DFT results

Formula; Space group; Theory; Bulk elastic modulus [GPa]
Al3IrHf3Si2; P-62m; r2SCAN meta-GGA; 149